Computed values

## the transition state of the gas-phase reaction Zr(N(CH3)2)4 + cyclo[OSiH2OSiH2] → Zr(OSiH2OSiH2N(CH3)2)(N(CH3)2)3, singlet path, step 2 of 2; second reactant: a molecular model of a siloxane ring of two Si; surface modeled: silica
ωB97X-D3(BJ) results
Si-N bond distance (bond that forms during the reaction): 1.88 Å
bond order (Mayer) of the Si–N bond formed on going from reactants to products: 0.75

## fifth transition state in the aqueous cleavage of the Si-N bond of SiF3-N(SiH3)2 (a cluster model of silicon nitride) by H2SO4, 3 further explicit waters, etchant at 1 mol/L, its parts already together, associative path; at this point: Si-N breaks
B3LYP-D4/C-PCM results
Si–N distance to the leaving group: 2.884 Å
imaginary frequency (absolute value): 52 1/cm

## second transition state in the aqueous cleavage of the Si-N bond of Si(NH2)3-NHSiH3 (a cluster model of silicon nitride) by NH2OH (by its O), 3 further explicit waters, etchant at 1 mol/L, associative path; at this point: H transfer
B3LYP-D4/C-PCM results
Si–N distance to the leaving group: 1.842 Å
imaginary frequency (absolute value): 233 1/cm

## the reactant complex of the gas-phase reaction HN(CH3)2 + cyclo[OSiH2OSiH2OSiH2] → CH3N(CH3)SiH2OSiH2OSiH2OH, singlet; second reactant: a molecular model of a siloxane ring of three Si; surface modeled: silica
ωB97X-D3(BJ) results
Si-N bond distance (bond that forms during the reaction): 2.24 Å
bond order (Mayer) of the Si–N bond formed on going from reactants to products: 0.36

## second intermediate in the aqueous cleavage of the Si-N bond of Si(NH2)2(OH)-NHSiH3 (a cluster model of silicon nitride) by HF2⁻ with NH4⁺, 3 further explicit waters, etchant at 1 mol/L, its parts already together, associative path; at this point: adduct
B3LYP-D4/C-PCM results
Si–N distance to the leaving group: 1.718 Å
interatomic distance between Si and F in the new bond: 1.713 Å
angle of the new bond relative to the bond to the leaving group: 91 degrees

## first intermediate in the aqueous cleavage of the Si-N bond of Si(NH2)2F-NHSiH3 (a cluster model of silicon nitride) by water, 4 further explicit waters, in pure water, associative path; at this point: adduct
B3LYP-D4/C-PCM results
Si–N distance to the leaving group: 1.733 Å
interatomic distance between Si and O in the new bond: 1.961 Å
angle of the new bond relative to the bond to the leaving group: 88 degrees

## second intermediate in the aqueous cleavage of the Si-N bond of Si(NHSiH3)3-NH2 (a cluster model of silicon nitride) by HF with H3O⁺, 3 further explicit waters, etchant at 1 mol/L, its parts already together, associative path; at this point: adduct
B3LYP-D4/C-PCM results
Si–N distance to the leaving group: 1.971 Å
interatomic distance between Si and F in the new bond: 1.733 Å
angle of the new bond relative to the bond to the leaving group: 177 degrees

## gas-phase reaction Si(CH3)3(NHSi(CH3)3) + Si(OH)3(Si(OH)3) → Si(CH3)3(Si(OH)3) + Si(CH3)3(NHSi(OH)3), second reactant: a molecular model of an oxygen vacancy, which is an Si-Si bond; surface modeled: silica
ωB97X-D3(BJ) results
d(Si-N) for the reacting bond of reactant 1: 1.73 Å
first-reactant Mayer bond order for the Si–N bond that undergoes reaction: 1.08
Hirshfeld charge of the reaction-site Si atom in the first reactant: 0.42 e
interatomic distance of the second reactant's Si–Si bond involved in the reaction: 2.32 Å
Mayer bond order of the reacting Si–Si bond in the second reactant: 0.88
Hirshfeld stockholder charge on the Si atom where the second reactant reacts: 0.42 e

## first activated complex formed as H₃PO₄ breaks the Si–N bond of SiF₃–NHSiH₃ (a cluster mimicking silicon nitride) in aqueous medium, 3 further explicit waters, etchant at 1 mol/L, associative path; at this point: Si-O forms
B3LYP-D4/C-PCM results
Si–N distance to the leaving group: 1.679 Å
imaginary frequency (absolute value): 109 1/cm
forming Si–O bond distance: 2.338 Å
angle of the bond being formed to the leaving-group bond: 83 degrees

## the intermediate in the aqueous cleavage of the Si-N bond of Si(CH2SiH3)(OH)2-NHSiH3 (a cluster model of SiCN) by H3PO4, 3 further explicit waters, etchant at 1 mol/L, associative path; at this point: adduct
B3LYP-D4/C-PCM results
Si–N distance to the leaving group: 2.113 Å

## the second intermediate in the aqueous cleavage of the Si-N bond of SiF2-NH in the ring SiF2NH(SiH2NH)2 (a cluster model of silicon nitride) by HF2⁻, 3 further explicit waters, etchant at 1 mol/L, associative path; at this point: adduct
B3LYP-D4/C-PCM results
Si–N distance to the leaving group: 1.997 Å
interatomic distance between Si and O in the new bond: 1.815 Å
angle of the new bond relative to the bond to the leaving group: 172 degrees

## first transition state in the aqueous cleavage of the Si-N bond of SiF3-N(SiH3)2 (a cluster model of silicon nitride) by NH2OH (by its O), 3 further explicit waters, etchant at 1 mol/L, associative path; at this point: Si-O forms and H transfer
B3LYP-D4/C-PCM results
Si–N distance to the leaving group: 1.688 Å
imaginary frequency (absolute value): 100 1/cm
forming Si–O bond distance: 2.456 Å
angle of the bond being formed to the leaving-group bond: 86 degrees

## fourth transition state in the aqueous cleavage of the Si-N bond of Si(NH2)3-NHBH2 (a cluster model of SiBN) by HF with H3O⁺, 3 further explicit waters, etchant at 1 mol/L, its parts already together, associative path; at this point: Si-F forms
B3LYP-D4/C-PCM results
Si–N distance to the leaving group: 1.745 Å
imaginary frequency (absolute value): 118 1/cm
forming Si–F bond distance: 2.667 Å
angle of the bond being formed to the leaving-group bond: 168 degrees

## the eighth intermediate in the aqueous cleavage of the Si-N bond of Si(NH2)2F-NHSiH3 (a cluster model of silicon nitride) by F⁻, 6 further explicit waters, etchant at 1 mol/L, associative path; at this point: adduct
B3LYP-D4/C-PCM results
Si–N distance to the leaving group: 2.075 Å
interatomic distance between Si and O in the new bond: 1.673 Å
angle of the new bond relative to the bond to the leaving group: 90 degrees

## third transition state in the aqueous cleavage of the Si-N bond of Si(NH2)2(OH)-NHSiH3 (a cluster model of silicon nitride) by acetic acid, 3 further explicit waters, etchant at 1 mol/L, associative path; at this point: H transfer
B3LYP-D4/C-PCM results
Si–N distance to the leaving group: 1.733 Å
imaginary frequency (absolute value): 822 1/cm

## sixth transition state in the aqueous cleavage of the Si-N bond of Si(OSiH3)(NH2)2-NHSiH3 (a cluster model of silicon oxynitride) by acid hydrolysis with H3O⁺, 3 further explicit waters, etchant at 1 mol/L, associative path; at this point: Si-N breaks
B3LYP-D4/C-PCM results
Si–N distance to the leaving group: 2.601 Å
imaginary frequency (absolute value): 105 1/cm

## first transition state in the aqueous cleavage of the Si-N bond of Si(CH3)2(NH2)-NHSiH3 (a cluster model of SiCN) by acid hydrolysis with H3O⁺, 3 further explicit waters, etchant at 1 mol/L, associative path; at this point: Si-O forms and 2 H transfers
B3LYP-D4/C-PCM results
Si–N distance to the leaving group: 1.749 Å
imaginary frequency (absolute value): 364 1/cm
forming Si–O bond distance: 1.816 Å
angle of the bond being formed to the leaving-group bond: 94 degrees

## second reaction intermediate for cleavage of the Si–N bond in Si(NH₂)F₂-NHSiH₃ (silicon nitride cluster model) by HF₂⁻ in aqueous solution, 3 further explicit waters, etchant at 1 mol/L, associative path; at this point: adduct
B3LYP-D4/C-PCM results
Si–N distance to the leaving group: 1.969 Å

## third transition state in the aqueous cleavage of the Si-N bond of Si(NHSiH3)2F-NHSiH3 (a cluster model of silicon nitride) by water, 3 further explicit waters, in pure water, associative path; at this point: Si-N breaks
B3LYP-D4/C-PCM results
Si–N distance to the leaving group: 2.488 Å
imaginary frequency (absolute value): 110 1/cm

## gaseous Si(NCO)3, name: tris(isocyanato)silicon
ωB97X-D3(BJ) results
Si(center)–N(ligand) distance: 1.705 Å
angle N-Si-N: 108 degrees

## first transition state in the aqueous cleavage of the Si-N bond of Si(NHSiH3)2F-NHSiH3 (a cluster model of silicon nitride) by H3PO4 with H3O⁺, 3 further explicit waters, etchant at 1 mol/L, its parts already together, associative path; at this point: Si-O forms
B3LYP-D4/C-PCM results
Si–N distance to the leaving group: 1.839 Å
imaginary frequency (absolute value): 43 1/cm
forming Si–O bond distance: 2.953 Å
angle of the bond being formed to the leaving-group bond: 79 degrees

## the first intermediate in the aqueous cleavage of the Si-N bond of Si(NH2)3-N(SiH3)2 (a cluster model of silicon nitride) by acetic acid, 3 further explicit waters, etchant at 1 mol/L, associative path; at this point: adduct
B3LYP-D4/C-PCM results
Si–N distance to the leaving group: 1.762 Å
interatomic distance between Si and O in the new bond: 1.833 Å
angle of the new bond relative to the bond to the leaving group: 93 degrees

## fourth transition state in the aqueous cleavage of the Si-N bond of Si(NH2)3-NHSi(OH)3 (a cluster model of silicon nitride) by HF2⁻, 3 further explicit waters, etchant at 1 mol/L, associative path; at this point: Si-N breaks
B3LYP-D4/C-PCM results
Si–N distance to the leaving group: 2.501 Å
imaginary frequency (absolute value): 112 1/cm

## second reaction intermediate for cleavage of the Si–N bond in Si(NHSiH₃)₂(NH₂)-NHSiH₃ (silicon nitride cluster model) by OH⁻ in aqueous solution, 3 further explicit waters, etchant at 1 mol/L, associative path; at this point: adduct
B3LYP-D4/C-PCM results
Si–N distance to the leaving group: 2.142 Å
interatomic distance between Si and O in the new bond: 1.746 Å
angle of the new bond relative to the bond to the leaving group: 177 degrees

## second saddle point along the reaction coordinate for Si–N cleavage by OH⁻ in water (SiCN modeled as a Si(OH)₃-N(CH₃)₂ cluster), 3 further explicit waters, etchant at 1 mol/L, associative path; at this point: Si-N breaks
B3LYP-D4/C-PCM results
Si–N distance to the leaving group: 2.432 Å
imaginary frequency (absolute value): 138 1/cm

## first transition state in the aqueous cleavage of the Si-N bond of Si(NH2)3-N(SiH3)2 (a cluster model of silicon nitride) by acid hydrolysis with H3O⁺, 3 further explicit waters, etchant at 1 mol/L, associative path; at this point: Si-O forms
B3LYP-D4/C-PCM results
Si–N distance to the leaving group: 1.718 Å
imaginary frequency (absolute value): 49 1/cm
forming Si–O bond distance: 2.684 Å
angle of the bond being formed to the leaving-group bond: 85 degrees

## gas-phase encounter complex of C₆H₅NH₂ and SiF(OSiH₃)₃ leading to HF and Si(OSiH₃)₃(NHC₆H₅), singlet; second reactant: a molecular model of a fluoride; surface modeled: silica
ωB97X-D3(BJ) results
Si-N bond distance (bond that forms during the reaction): 3.32 Å
bond order (Mayer) of the Si–N bond formed on going from reactants to products: 0.00

## first transition state in the aqueous cleavage of the Si-N bond of Si(NHSiH3)3-NH2 (a cluster model of silicon nitride) by water (helped by ethylenediamine), 3 further explicit waters, etchant at 1 mol/L, associative path; at this point: Si-O forms and H transfer
B3LYP-D4/C-PCM results
Si–N distance to the leaving group: 1.758 Å
imaginary frequency (absolute value): 812 1/cm
forming Si–O bond distance: 1.934 Å
angle of the bond being formed to the leaving-group bond: 86 degrees

## fourth intermediate in the aqueous cleavage of the Si-N bond of Si(NH2)2F-NHSiH3 (a cluster model of silicon nitride) by H3PO4, 3 further explicit waters, etchant at 1 mol/L, associative path; at this point: adduct
B3LYP-D4/C-PCM results
Si–N distance to the leaving group: 1.949 Å

## first activated complex formed as H₂SO₄ breaks the Si–N bond of Si(NHSiH₃)₂F–NHSiH₃ (a cluster mimicking silicon nitride) in aqueous medium, 3 further explicit waters, etchant at 1 mol/L, its parts already together, associative path; at this point: Si-O forms and 2 H transfers
B3LYP-D4/C-PCM results
Si–N distance to the leaving group: 1.826 Å
imaginary frequency (absolute value): 69 1/cm
forming Si–O bond distance: 2.348 Å
angle of the bond being formed to the leaving-group bond: 83 degrees

## the first intermediate in the aqueous cleavage of the Si-N bond of Si(NHSiH3)2(OH)-NHSiH3 (a cluster model of silicon nitride) by HF with HCl, 3 further explicit waters, etchant at 1 mol/L, its parts already together, associative path; at this point: adduct
B3LYP-D4/C-PCM results
Si–N distance to the leaving group: 1.770 Å
interatomic distance between Si and F in the new bond: 1.724 Å
angle of the new bond relative to the bond to the leaving group: 91 degrees

## first transition state for cleavage of the Si-N bond in the silicon nitride cluster model Si(OH)₃-NHSiF₃ by aqueous OH⁻, 3 further explicit waters, etchant at 1 mol/L, associative path; at this point: Si-O forms and H transfer
B3LYP-D4/C-PCM results
Si–N distance to the leaving group: 1.762 Å
imaginary frequency (absolute value): 181 1/cm
forming Si–O bond distance: 2.412 Å
angle of the bond being formed to the leaving-group bond: 174 degrees